Simulation summary

Compound; Symmetry; Case; Method; Remark; Result
rhombohedral Sr4N2BrI; R-3m; neutral strontium vacancy (VSr) (site 1 of 2), supercell of 32 atoms; BEEF-vdW; -; "theoretical widest gap near the Fermi level 1.671 eV; theoretical gap between filled and empty levels 0.000 eV"
trigonal Hf2ZrC3; P-3m1; neutral zirconium vacancy (VZr), supercell of 36 atoms; HISS; -; density of states within about 0.4 eV of the Fermi level 0.223 states/eV per atom
tetragonal Ta2WB2; P4/mbm; -; r2SCAN+SOC; -; density of states within about 0.2 eV of the Fermi level 0.168 states/eV per atom
BeAl2Te4; I-4; neutral Xe interstitial, 35-atom cell, from the pure elements; PBEsol; -; formation energy 4.2 eV
Ru3Ga; P63/mmc; -; HISS; -; highest zone-centre vibration of the computed cell 265.7 cm⁻¹
tetragonal RbCu4Se3; P4/mmm; -; r²SCAN; -; "lattice constant a 4.009 Å; lattice constant c 10.02 Å"
orthorhombic MoRuAl4; Cmmm; (100)-oriented surface, d_slab = 6.8 Å; r²SCAN; -; surface energy 1.7 J/m2
ZrNbFe3Co; R3m; -; r²SCAN; "not the ground state; doubtful"; largest spin moment on one atom 2.131 μB
Nb4Pt5Sn5; P1; Zn substituting for Pt (7-fold site), 1 in 10; DSH; doubtful: the moment doesn't fit the electron count, so bands are partly filled on this k-mesh; "theoretical widest gap near the Fermi level 0.426 eV; theoretical gap between filled and empty levels 0.000 eV; net spin moment of the cell 1 μB; largest spin moment on one atom 0.539 μB"
rhombohedral Ti3Ag3S8; R-3m; neutral interstitial xenon atom (Xe(i)), supercell of 28 atoms; r²SCAN; doubtful: the average over energy may be far from the value at the Fermi level itself, and can even change the other way; density of states within about 0.4 eV of the Fermi level 0.301 states/eV per atom
monoclinic InAl2BP4; C2; silicon dopant on a boron site (SiB), site fraction 1/6; PBEsol; -; substitution energy -0.9 eV
rhombohedral CsCrTe2; R-3m; -; r²SCAN; -; "lattice constant a 4.207 Å; lattice constant c 25.80 Å; density 5.544 g/cm³; mean distance to the nearest neighbour 3.052 Å; shortest distance between two atoms 2.814 Å"
LaNbO4; I41/a; Ga substituting for Nb, 1 in 8; HSE06; doubtful: the run may have ended in a false, metastable or unconverged electronic or spin state; substitution energy 9.1 eV
tetragonal MnNi2Al3; P4/mmm; -; r²SCAN; -; "lattice constant a 2.821 Å; lattice constant c 9.365 Å"
Ti3C2N; C2/m; -; r²SCAN; -; density of states within about 0.4 eV of the Fermi level 0.252 states/eV per atom
orthorhombic AgCNS; Pnnm; tungsten dopant on a silver site (WAg), site fraction 1/8; PBEsol; -; substitution energy 3.5 eV